Simulation summary

r²SCAN gives L12 MnPt3 [Pm-3m] a density of states within about 0.4 eV of the Fermi energy of 0.661 states/eV per atom, a spin polarisation of the electronic states near the Fermi level of 13.96 % and a largest single-site spin moment (m_max) of 3.982 μ_B. In experiments on MnPt3 (Pm-3m), the ordered moment is 3.6 μB (Cu3Au type, for Mn, 77 K, atomically ordered). MS2 gives Ir at the Al position (Ir_Al) in B20 AlPd (substituted fraction x = 1/16) a density of states within about 0.4 eV of the Fermi energy of 0.375 states/eV per atom.